a-InGaZnO4 (cooling rate 270 K/ps), H atom (neighbours Zn at 1.69 Å (which has 3 O), Ga at 1.71 Å (4 O); nearest O at 2.50 and 2.65 Å) at an O vacancy holding two H (charge +2; as one H on metal and a hydroxyl; the missing O was bonded to 1 In, 1 Ga and 2 Zn; nearest metals Ga at 1.8 Å, Zn at 2.1 Å, In at 2.3 Å, Zn at 2.5 Å and Zn at 3.3 Å) | HSE06 on r2SCAN geometries (remark: such values missed their lab check, which had only other elements; a learned potential made the glass) | ²H quadrupolar coupling constant (C_Q): 0.085 MHz | η_Q: 0.10
a-In–Ga–Zn–O with cation ratio In:Ga:Zn = 3:1:2, H atom (neighbours In at 1.98 Å (which has 4 O), In at 2.08 Å (5 O); nearest O at 2.53 and 2.58 Å) at an O vacancy holding one H (charge -1; as H on metal; the missing O was bonded to 3 In and 1 Zn; nearest metals In at 1.7 Å, In at 2.1 Å, In at 2.5 Å, In at 2.7 Å and Zn at 3.7 Å) | LAK on r2SCAN geometries (remark: such values missed their lab check, which had only other elements; a learned potential made the glass; it may ionize in a larger cell; metals trap two of the electrons, and in HSE06 such forms are almost never as stable as charge +1) | ²H quadrupolar coupling constant (C_Q): 0.038 MHz | η_Q: 0.14
a-In–Ga–Zn–O with cation ratio In:Ga:Zn = 1:3:6, H atom (of a hydroxyl; nearest O at 0.970 and 2.25 Å; its O has Zn at 1.98 Å (which has 4 O), In at 2.13 Å (5 O)) at an O vacancy holding two H (charge +2; as one H on metal and a hydroxyl; the missing O was bonded to 1 Ga and 3 Zn; nearest metals Ga at 1.8 Å, Zn at 2.1 Å, Zn at 2.3 Å, Zn at 2.8 Å and Zn at 3.3 Å) | LAK on r2SCAN geometries (remark: such values missed their lab check, which had only other elements; a learned potential made the glass; the structure isn't a minimum in HSE06) | ²H quadrupolar coupling constant (C_Q): 0.286 MHz | η_Q: 0.09